Crystal  Symmetry  Functional  Result
FeCrB2  Amm2  r²SCAN  unscreened plasma energy of free electrons 3.96 eV; least unscreened plasma energy over polarisations 3.88 eV; lowest plasmon 10.87 eV; sunlight absorbed by an opaque piece 45 %; daylight through a 10 nm film 21 %; width of hyperbolic range 0.00 eV
Pt2RhSi  Fmmm  r²SCAN  unscreened plasma energy of free electrons 3.40 eV; least unscreened plasma energy over polarisations 3.04 eV; lowest plasmon 18.46 eV; sunlight absorbed by an opaque piece 40 %; daylight through a 10 nm film 16 %; width of hyperbolic range 0.00 eV
Zn7Ir  Fm-3m  r²SCAN  unscreened plasma energy of free electrons 6.43 eV; lowest plasmon 13.78 eV; plasmonic quality −ε1/ε2 at 633 nm 0.34; sunlight absorbed by an opaque piece 34 %; daylight through a 10 nm film 23 %; mean interband ε2 from 800 to 2500 nm 29
RuIrB2  P-6m2  r²SCAN  unscreened plasma energy of free electrons 5.69 eV; least unscreened plasma energy over polarisations 3.44 eV; lowest plasmon 13.37 eV; sunlight absorbed by an opaque piece 48 %; daylight through a 10 nm film 35 %; width of hyperbolic range 0.00 eV
Zn2CuTi  P4/mmm  r²SCAN  unscreened plasma energy of free electrons 5.43 eV; least unscreened plasma energy over polarisations 4.29 eV; lowest plasmon 14.80 eV; plasmonic quality −ε1/ε2 at 633 nm 0.05; sunlight absorbed by an opaque piece 40 %; daylight through a 10 nm film 31 %
CrCo2Os  Cmcm  r²SCAN  unscreened plasma energy of free electrons 3.66 eV; least unscreened plasma energy over polarisations 2.85 eV; lowest plasmon 22.86 eV; sunlight absorbed by an opaque piece 34 %; daylight through a 10 nm film 7 %; width of hyperbolic range 0.00 eV
Pd7Mg4Si6  Im-3m  r²SCAN  unscreened plasma energy of free electrons 2.53 eV; lowest plasmon 17.94 eV; plasmonic quality −ε1/ε2 at 633 nm 0.35; sunlight absorbed by an opaque piece 37 %; daylight through a 10 nm film 19 %; mean interband ε2 from 800 to 2500 nm 43
SnInSr2  P4/mmm  r²SCAN  unscreened plasma energy of free electrons 5.06 eV; least unscreened plasma energy over polarisations 4.71 eV; lowest plasmon 10.84 eV; plasmonic quality −ε1/ε2 at 633 nm 1.0; sunlight absorbed by an opaque piece 33 %; daylight through a 10 nm film 46 %
Rh8V  I4/mmm  r²SCAN  unscreened plasma energy of free electrons 5.19 eV; least unscreened plasma energy over polarisations 4.87 eV; lowest plasmon 9.38 eV; plasmonic quality −ε1/ε2 at 633 nm 0.88; sunlight absorbed by an opaque piece 20 %; daylight through a 10 nm film 8 %
In5Au2Ba  C2/m  r²SCAN  unscreened plasma energy of free electrons 4.56 eV; least unscreened plasma energy over polarisations 4.06 eV; lowest plasmon 10.69 eV; plasmonic quality −ε1/ε2 at 633 nm 0.57; sunlight absorbed by an opaque piece 31 %; daylight through a 10 nm film 18 %
AuY5Te4  I4/m  r²SCAN+rVV10  unscreened plasma energy of free electrons 1.67 eV; least unscreened plasma energy over polarisations 1.44 eV; lowest plasmon 15.50 eV; sunlight absorbed by an opaque piece 58 %; daylight through a 10 nm film 53 %; width of hyperbolic range 0.00 eV
Th3B2C3  P2/m  r²SCAN  unscreened plasma energy of free electrons 3.46 eV; least unscreened plasma energy over polarisations 2.16 eV; lowest plasmon 14.42 eV; sunlight absorbed by an opaque piece 53 %; daylight through a 10 nm film 38 %; width of hyperbolic range 0.00 eV
AcRhPO  P4/nmm  r²SCAN  unscreened plasma energy of free electrons 3.41 eV; least unscreened plasma energy over polarisations 0.29 eV; lowest plasmon 14.77 eV; sunlight absorbed by an opaque piece 63 %; daylight through a 10 nm film 41 %; width of hyperbolic range 0.84 eV
In4PdMg5  P4/mmm  r²SCAN  unscreened plasma energy of free electrons 7.82 eV; least unscreened plasma energy over polarisations 6.47 eV; lowest plasmon 11.69 eV; plasmonic quality −ε1/ε2 at 633 nm 1.4; sunlight absorbed by an opaque piece 16 %; daylight through a 10 nm film 19 %
Zn2Ni4Y  I4/mmm  r²SCAN  unscreened plasma energy of free electrons 4.11 eV; least unscreened plasma energy over polarisations 3.26 eV; lowest plasmon 13.67 eV; plasmonic quality −ε1/ε2 at 633 nm 0.27; sunlight absorbed by an opaque piece 36 %; daylight through a 10 nm film 21 %
Zn3PdMg  P21/m  r²SCAN  unscreened plasma energy of free electrons 5.04 eV; least unscreened plasma energy over polarisations 4.15 eV; lowest plasmon 11.94 eV; plasmonic quality −ε1/ε2 at 633 nm 1.0; sunlight absorbed by an opaque piece 27 %; daylight through a 10 nm film 25 %
Hf3Ni8Cu  R3m  r²SCAN  unscreened plasma energy of free electrons 2.47 eV; least unscreened plasma energy over polarisations 2.15 eV; lowest plasmon 16.03 eV; plasmonic quality −ε1/ε2 at 633 nm 0.36; sunlight absorbed by an opaque piece 36 %; daylight through a 10 nm film 20 %
Nb2TaC2  Immm  r²SCAN  unscreened plasma energy of free electrons 4.56 eV; least unscreened plasma energy over polarisations 3.18 eV; lowest plasmon 23.02 eV; sunlight absorbed by an opaque piece 45 %; daylight through a 10 nm film 22 %; width of hyperbolic range 0.00 eV
Ni9MoSi2  P4/mmm  r²SCAN  unscreened plasma energy of free electrons 2.62 eV; least unscreened plasma energy over polarisations 1.67 eV; lowest plasmon 19.18 eV; plasmonic quality −ε1/ε2 at 633 nm 0.28; sunlight absorbed by an opaque piece 35 %; daylight through a 10 nm film 15 %
AgAu2Sb  Pmc21  r²SCAN  unscreened plasma energy of free electrons 6.11 eV; least unscreened plasma energy over polarisations 5.96 eV; lowest plasmon 10.68 eV; plasmonic quality −ε1/ε2 at 633 nm 0.93; sunlight absorbed by an opaque piece 26 %; daylight through a 10 nm film 24 %
PdNi2Nb2  P4/mbm  r²SCAN  unscreened plasma energy of free electrons 3.56 eV; least unscreened plasma energy over polarisations 3.06 eV; lowest plasmon 15.48 eV; sunlight absorbed by an opaque piece 42 %; daylight through a 10 nm film 15 %; width of hyperbolic range 0.00 eV
PdBiSr2O6  P21/c  r²SCAN  unscreened plasma energy of free electrons 2.50 eV; least unscreened plasma energy over polarisations 2.44 eV; lowest plasmon 0.72 eV; interband onset 0.95 eV; width of clear window above plasmon 0.23 eV; sunlight absorbed by an opaque piece 68 %
La2NiP  Cmcm  r²SCAN+rVV10  unscreened plasma energy of free electrons 2.69 eV; least unscreened plasma energy over polarisations 1.01 eV; lowest plasmon 11.49 eV; sunlight absorbed by an opaque piece 53 %; daylight through a 10 nm film 35 %; width of hyperbolic range 0.00 eV
Ir5Mo3  Amm2  r²SCAN  unscreened plasma energy of free electrons 4.31 eV; least unscreened plasma energy over polarisations 4.07 eV; sunlight absorbed by an opaque piece 36 %; daylight through a 10 nm film 10 %; width of hyperbolic range 0.00 eV; mean interband ε2 from 800 to 2500 nm 58